r2SCAN+D4 run on Mg4CdZnO6 in C2/m, neutral zinc monovacancy, 48-atom cell, from the pure elements finished: formation energy E_f = 5.35 eV
PET-OMat-S (machine-learned potential) run on LuF3 in Pm-3m, neutral Lu interstitial, 32-atom cell, Lu-rich finished: formation energy E_f = 4.03 eV
PET-OMAD-S (machine-learned potential) run on Hf6RuGa2 in P-62m, neutral hafnium on the gallium site, 27-atom cell, from the pure elements finished: formation energy E_f = 1.36 eV
DFT (PBEsol) run on La2Co2Si in R-3m, neutral lanthanum monovacancy, 35-atom cell, from the pure elements finished: formation energy E_f = 2.40 eV